Simulation summary

rev-vdW-DF2 predicts that CHCHCO/Co(0001) has a minimum bond length from adsorbed-species carbon to surface cobalt of 1.91 Å, a minimum bond length from adsorbed-species oxygen to surface cobalt of 1.99 Å, a max. C-H bond length (adsorbate) of 1.12 Å, a longest intra-adsorbate C-C bond length of 1.44 Å and an intra-adsorbate C–O bond length of 1.30 Å.
rev-vdW-DF2 predicts that the CH3N(C)CH2CH2N(CH)CH3 adsorbate on the Al/Co-terminated CoAl(110) facet has a minimum bond length from adsorbed-species carbon to surface cobalt of 1.85 Å, a minimum bond length from adsorbed-species carbon to surface aluminum of 2.32 Å, a minimum bond length from adsorbed-species nitrogen to surface aluminum of 2.05 Å, a max. C-N bond length (adsorbate) of 1.52 Å and a d(C–C) in the adsorbate of 1.55 Å.